Computed values

* Li₂AgAsS₄ (I-42m, tetragonal), (100) surface, thickness t = 11.1 Å: sX-LDA E_vac − E_VBM 6.62 eV
* Na₂ThF₆ (P321, trigonal), (10-10) surface, thickness t = 15.6 Å: r2SCAN+SOC E_vac − E_VBM 8.17 eV
* Fr₂SnI₄, (100) thin film, ~12 Å thick, indexed on the ordered crystal's axes, outermost I replaced by Br: r²SCAN E_vac − E_VBM 4.78 eV
* AsSe₂ (C2/m, monoclinic), two-dimensional crystal, number of layers: 3: LDA E_vac − E_VBM 5.03 eV
* ordered GaTe₀.₃₇₅Se₀.₆₂₅, two-dimensional crystal: revTPSS (remark: doubtful) E_vac − E_VBM 5.61 eV
* LiCl, (110) thin film, ~12 Å thick, outermost Li replaced by Cu: N12-SX E_vac − E_VBM 7.30 eV
* BaTiO₃ (C2/c, monoclinic), (110) surface, thickness t = 15.1 Å: r2SCAN+D3(BJ)-ATM E_vac − E_VBM 5.69 eV
* BaAg₂SnS₂Se₂ (C2, monoclinic), (100) surface, thickness t = 12.3 Å: r2SCAN+SOC E_vac − E_VBM 5.08 eV
* NaAsS2 (C2/c), (001) surface, 8.2 Å film: rev-vdW-DF2 E_vac − E_VBM 5.10 eV
* CuC₄N₂H₄Cl₂ (C2/m, monoclinic), two-dimensional crystal, number of layers: 2: rVV10 E_vac − E_VBM 5.75 eV
* Na₂ZrTeO₆ (R-3, rhombohedral), (11-20) surface, thickness t = 8.3 Å: OFR2 E_vac − E_VBM 6.27 eV
* RhNbO₄ (P2/c, monoclinic), (001) surface, thickness t = 12.8 Å: vdW-DF-cx E_vac − E_VBM 5.70 eV
* ScPbIO₆ (P312, trigonal), (11-20) surface, thickness t = 5.4 Å: PBEsol E_vac − E_VBM 6.95 eV
* LaCuO₃ (Pbcm, orthorhombic), (010) surface, thickness t = 6.3 Å: PBEsol E_vac − E_VBM 4.73 eV
* CaI₂, two-dimensional crystal: r²SCAN E_vac − E_VBM 7.07 eV
* CsNa₂CuS₂ (I4/mmm, tetragonal), (100) surface, thickness t = 7.4 Å: r²SCAN (remark: doubtful: the cells may differ in a second way, such as a distortion that only some of them made, so their differences needn't come from the stated change) E_vac − E_VBM 3.70 eV